* a free-standing (011) film of 8 cation layers cut from polar orthorhombic (Pca21) ZrO2, polar axis c, with 1 × (3 O replaced by 2 N) on each face per 38 Å² cell: r²SCAN+rVV10 (remark: not checked against measurements) bulk energy difference ΔE, parent phase minus monoclinic (P21/c) phase 34.8 meV per cation